Within MS1, orthorhombic Ni₅Pd₃Cu₄Sn₄ (space group Pmmm) (remark: doubtful: it includes the strain energy of another functional's geometry) is found to have an enthalpy of formation of -0.19 eV per atom.

A neutral Ca vacancy in tetragonal Ca₂ZnSn (space group P4/mmm) (32 atoms/cell) was studied in vdW-DF2, where its density of states within about 0.4 eV of the Fermi energy equals 0.418 states/eV per atom.